Simulation summary

At the r2SCAN+rVV10 on rev-vdW-DF2 geometries level, an ordered monolayer of the carboxylic acid C12H22O2 (R-COOH → RCOO* + ½ H2, R = undec-10-enyl) on bare RuAl(110) (remark: this kind of calculation missed its lab check; r2SCAN+rVV10's magnetism here may be an artefact) shows a packing density with the lowest energy per molecule (out of 3.19, 3.99 and 5.32) of 5.32 molecules/nm². At the optB88-vdW on rev-vdW-DF2 geometries level, an ordered monolayer of the thiol C7H8S (R-SH → RS* + H*, R = benzyl, H* on a surface anion) on bare α-Al$_2$O$_3$(0001) slab (remark: this kind of calculation missed its lab check) shows a packing density with the lowest energy per molecule (out of 2.56, 3.41 and 5.11) of 2.56 molecules/nm². At the r2SCAN+rVV10 on rev-vdW-DF2 geometries level, an ordered monolayer of the carboxylic acid C12H24O2 (R-COOH → RCOO* + H*, R = undecyl, H* on a surface anion) on clean rutile SnO$_2$(110) slab (remark: this kind of calculation missed its lab check; sensitive to the slab's thickness; at one density or more, not every molecule is bonded to the surface; at one density or more, protons moved, so the layer isn't quite the equation's product) shows a packing density with the lowest energy per molecule (out of 2.33, 3.11 and 4.66) of 2.33 molecules/nm². According to r2SCAN+rVV10 on rev-vdW-DF2 geometries, an ordered monolayer of the phosphonic acid C8H19O3P (R-PO(OH)2 → RPO3H* + ½ H2, R = octyl) on unmodified palladium (111) (remark: this kind of calculation missed its lab check; r2SCAN+rVV10's magnetism here may be an artefact; at one density or more, without spin, though the layer may be magnetic) has a packing density with the lowest energy per molecule (out of 3.81, 4.36 and 5.09) of 3.81 molecules/nm². At the optB88-vdW on rev-vdW-DF2 geometries level, an ordered monolayer of the carboxylic acid C11H5F17O2 (R-COOH → RCOO* + ½ H2, R = 1H,1H,2H,2H-perfluorodecyl) on unmodified platinum (111) (remark: this kind of calculation missed its lab check) shows a packing density with the lowest energy per molecule (out of 2.5, 3 and 3.75) of 3.00 molecules/nm². At the BEEF-vdW on rev-vdW-DF2 geometries level, an ordered monolayer of the thiol C12H10S (R-SH → RS* + H*, R = biphenyl-4-yl, H* on a surface anion) on bare (10$\bar{1}$0)-oriented AlN surface (remark: this kind of calculation missed its lab check) shows a packing density with the lowest energy per molecule (out of 2.59, 3.24 and 4.32) of 3.24 molecules/nm². At the optB88-vdW on rev-vdW-DF2 geometries level, an ordered monolayer of the phosphonic acid C6H7O3P (R-PO(OH)2 → RPO3H* + ½ H2, R = phenyl) on unmodified tantalum (110) (remark: this kind of calculation missed its lab check; at one density or more, a proton has passed between the heads, so the equation gives their average form; at one density or more, a ring has leant over, and binds through its carbons) shows a packing density with the lowest energy per molecule (out of 3.72, 4.35 and 5.21) of 3.72 molecules/nm². At the BEEF-vdW on rev-vdW-DF2 geometries level, an ordered monolayer of the sulfonic acid C10H5F17O3S (R-SO3H → RSO3* + ½ H2, R = 1H,1H,2H,2H-perfluorodecyl) on unmodified gold (111) (remark: this kind of calculation missed its lab check; without the herringbone reconstruction) shows a packing density with the lowest energy per molecule (out of 2.29, 2.75 and 3.43) of 3.43 molecules/nm². According to rev-vdW-DF2, an ordered monolayer of the amine C8H19N (R-NH2 → RNH2*, R = octyl) on unmodified titanium (0001) (remark: this kind of calculation missed its lab check; r2SCAN+rVV10's magnetism here may be an artefact; at one density or more, without spin, though the layer may be magnetic) has a packing density with the lowest energy per molecule (out of 3.85, 4.49 and 5.39) of 3.85 molecules/nm². At the optB88-vdW on rev-vdW-DF2 geometries level, an ordered monolayer of the phosphonic acid C7H9O3P (R-PO(OH)2 → RPO3H* + ½ H2, R = benzyl) on unmodified nickel (111) (remark: this kind of calculation missed its lab check) shows a packing density with the lowest energy per molecule (out of 3.21, 3.85 and 4.81) of 3.21 molecules/nm². According to rev-vdW-DF2, an ordered monolayer of the alcohol C18H38O (R-OH → RO* + ½ H2, R = octadecyl) on unmodified copper (100) (remark: this kind of calculation missed its lab check) has a packing density with the lowest energy per molecule (out of 3.94, 4.51 and 5.26) of 4.51 molecules/nm². According to optB88-vdW on rev-vdW-DF2 geometries, an ordered monolayer of the carboxylic acid C8H8O2 (R-COOH → RCOO* + ½ H2, R = benzyl) on bare (100)-oriented TiN surface (remark: this kind of calculation missed its lab check) has a packing density with the lowest energy per molecule (out of 3.2, 3.74 and 4.48) of 3.20 molecules/nm². According to BEEF-vdW on rev-vdW-DF2 geometries, an ordered monolayer of the alcohol C10H5F17O (R-OH → RO* + H*, R = 1H,1H,2H,2H-perfluorodecyl, H* on a surface anion) on bare monoclinic ZrO2(-111) (remark: this kind of calculation missed its lab check; at one density or more, protons moved, so the layer isn't quite the equation's product) has a packing density with the lowest energy per molecule (out of 2.25 and 3.38) of 2.25 molecules/nm². At the optB88-vdW on rev-vdW-DF2 geometries level, an ordered monolayer of C6H6O (R-OH → RO* + H*, R = phenyl, H* on a surface anion) on bare (10$\bar{1}$0)-oriented GaN surface (remark: this kind of calculation missed its lab check) shows a packing density with the lowest energy per molecule (out of 2.43, 3.04 and 4.06) of 3.04 molecules/nm².